Simulation summary

## SrRu2Ga5 [Immm]
LDA results
remark: doubtful: it includes the strain energy of another functional's geometry
formation energy: -0.3 eV/atom

## Al₃BN₂Sb₂ [Pm]
rVV10 results
formation energy: -0.3 eV/atom

## Pd₂SrAsP₃ [Imm2]
r²SCAN results
density of states within about 0.2 eV of the Fermi level: 0.163 states/eV per atom

## Sn₂Ni₃Sb [P4/mmm]
r²SCAN results
formation energy: 0.1 eV/atom

## tungsten silicide [Cmcm]
PET-OMat-S (machine-learned potential) results
formation energy: -0.1 eV/atom
measured: WSi2 (C11 tetragonal, I4/mmm): formation enthalpy -22 kcal/mol

## MnCsSb [P4/nmm]
DD-r2SCANH results
net magnetic moment: 0.0 μB/atom

## NiSc₄ [I4/m]
PET-OMat-S (machine-learned potential) results
elastic constant C11: 62.37 GPa
elastic constant C12: 54.44 GPa
elastic constant C13: 42.75 GPa
elastic constant C33: 111.6 GPa
elastic constant C44: 31.93 GPa

## AlAuPtY₃Mg₃ [P6̄]
BEEF-vdW results
volume: 23 Å³/atom

## CaLaY2Te4 [P2/m], -0.8% uniaxial strain along [001]
BEEF-vdW results
density of states within about 0.2 eV of the Fermi level: 0.600 states/eV per atom
energy relative to the unstrained cell: 0.273 meV/atom
uniaxial stress, positive in tension: -0.338 GPa

## Al3GaO4 [C2], +1% biaxial strain in the (001) plane
HSE12 results
calculated band gap: 3.6 eV

## Ga₄CoPtSc₂ [Amm2]
MACE-MPA-0 (machine-learned potential) results
lowest optical phonon at the zone centre (negative if imaginary): 85.82 cm⁻¹

## ordered PbS₀.₂₅Se₀.₂₅Te₀.₅ [C2]
r²SCAN results
formation energy: -0.6 eV/atom

## ordered Ti₂CTe₀.₅Se₀.₅ [P6̄m2]
r²SCAN results
volume: 14 Å³/atom

## ordered La₂Ti₀.₅Zr₀.₅O₅ [Amm2]
r²SCAN results
calculated band gap: 3.6 eV

## ordered Hg₀.₅Zn₀.₅Se₀.₇₅Te₀.₂₅ [C2]
PET-OMAD-S (machine-learned potential) results
lowest optical phonon at the zone centre (negative if imaginary): 26.49 cm⁻¹

## CaGeO3 wollastonite [P-1], +2.4% biaxial strain in the (001) plane, other dimensions held
r²SCAN results
calculated smallest direct gap: 4.097 eV